{"formula": "FePd3", "sg": "I4/mmm", "xc": "GGA-PBEsol", "e-ph-limited resistivity at 300 K, minimised over current direction [μΩ cm]": 5.09, "average current spin polarisation with electron–phonon scattering alone [%]": 77, "magnitude of the mean phonon-limited current spin polarization [%]": 77, "highest spin polarisation of the phonon-limited conductivity along any direction [%]": 80}
{"formula": "CoNi2Si6", "sg": "Immm", "xc": "GGA-PBEsol", "e-ph-limited resistivity at 300 K, minimised over current direction [μΩ cm]": 6.74, "maximum-to-minimum directional resistivity ratio": 1.02, "resistivity due to phonon scattering at 77 K, calculated with Ziman's formula [μΩ cm]": 0.64, "phonon-limited TCR at 300 K [% per K]": 0.417, "Drude transport lifetime τtr at T = 300 K [fs]": 27.6, "Drude plasma frequency ωp from PBEsol [eV]": 5.11}